Computed values

Crystal; System; Method; Remark; Result
gas-phase reaction RhCp(chd) + NH3 → Rh(NH2)(chd) + CpH; chd: 1,3-cyclohexadiene; r²SCAN-D4//ωB97M-V; "not checked against measurements; the saddle lies below the separated products; the barrier from the reactants' complex may be much higher"; enthalpy of activation at 298 K (one step, relative to separated reactants) 134.1 kJ mol⁻¹
homogeneous gas-phase protolytic reaction between SiHCl₃ and N₂H₄ producing SiHCl₂NHNH₂ and HCl; -; PW6B95-D3(BJ)//ωB97X-D3(BJ); the same calculation in ωB97M-V missed its lab check on activation energies; enthalpy barrier at 298 K with respect to the free reactants on the singlet potential energy surface 39.7 kJ mol⁻¹
the gas-phase reaction Si(NMe2)4 + HF → SiF(NMe2)3 + HNMe2; -; ωB97M(2)//PBE0-D3(BJ); "not checked against measurements; the barrier from the reactants' complex may be much higher"; enthalpy of activation at 298 K (one step, relative to separated reactants) 30.5 kJ mol⁻¹
homogeneous gas-phase protolytic reaction between SiHCl₃ and (CH₃)₂NNH₂ producing SiHCl₂NHN(CH₃)₂ and HCl; -; CCSD(T)//ωB97X-D3(BJ); the same calculation in ωB97M-V missed its lab check on activation energies; enthalpy barrier at 298 K with respect to the free reactants on the singlet potential energy surface 49.1 kJ mol⁻¹
the gas-phase reaction In(NEt2)3 + H2O → In(NEt2)2(OH) + HNEt2; -; r²SCAN-D4//PBE0-D3(BJ); "not checked against measurements; the saddle lies below the separated products; the reactants first form a complex; the barrier from the reactants' complex may be much higher"; enthalpy of activation at 298 K (one step, relative to separated reactants) -63.7 kJ mol⁻¹
gas-phase reaction TiCl3(OiPr) → TiCl3(OH) + propene; -; ωB97M(2)//PBE0-D3(BJ); not checked against measurements; one-step activation enthalpy at 298 K 186.4 kJ mol⁻¹
gas-phase reaction CoCp(CO)2 + HF → CoF(CO)2 + CpH; -; r²SCAN-D4//PBE0-D3(BJ); "not checked against measurements; the saddle lies below the separated products; the products need a change of spin; the barrier from the reactants' complex may be much higher"; enthalpy of activation at 298 K (one step, relative to separated reactants) 124.6 kJ mol⁻¹
gas-phase reaction Si(CH3)3(N(C(CH3)(NCH3))(CH3)) → HMe-amd + Si(CH2)(CH3)2; HMe-amd: N,N'-dimethylacetamidine; rev-vdW-DF2//PBE0-D3(BJ); the same calculation in ωB97M-V missed its lab check on main-group barriers; ΔH‡(298 K), single step 246.2 kJ mol⁻¹
gas-phase protolysis RhCp(CO)2 + CH3OH → Rh(CH3O)(CO)2 + CpH; -; r²SCAN-D4//ωB97X-D3(BJ); "the same calculation in ωB97M-V missed its lab check on activation energies; the saddle lies below the separated products"; enthalpy barrier at 298 K with respect to the free reactants on the singlet potential energy surface 75.8 kJ mol⁻¹
gas-phase reaction SiH3(OtBu) → SiH3(OH) + Me2C=CH2; -; r²SCAN-D4//PBE0-D3(BJ); not checked against measurements; one-step activation enthalpy at 298 K 207.0 kJ mol⁻¹
gas-phase reaction Rh(MeCp)(chd) → Rh(cyclo[CH2CHCHCHCHCH]) + cyclo[C(CH3)CHCH2CHCH]; chd: 1,3-cyclohexadiene; ωB97M-V//PBE0-D3(BJ); "this method missed its lab check on main-group barriers; the saddle lies below the separated products"; ΔH‡(298 K), single step 320.1 kJ mol⁻¹
gas-phase reaction AlEtCl2 → AlHCl2 + C2H4; -; r²SCAN-D4//PBE0-D3(BJ); the same calculation in ωB97M-V missed its lab check; one-step activation enthalpy at 298 K 137.6 kJ mol⁻¹